With r2SCAN+rVV10, we obtain for La on In's site in zinc-blende InSb (space group F-43m) a distance from the La atom to its nearest neighbour, Sb (charge 0) of 3.06 Å and a displacement of the La atom from the lattice site (charge 0) of 2.11 Å. Calculations on La on Ga's site in zinc-blende GaSb (space group F-43m) with hybrid DFT (HSE06) yield a distance from the La atom to its nearest neighbour, Sb (charge +2) of 3.08 Å, a displacement of the La atom from the lattice site (charge +2) of 1.35 Å, a distance from the La atom to its nearest neighbour, Sb (charge 0) of 2.97 Å and a displacement of the La atom from the lattice site (charge 0) of 1.73 Å.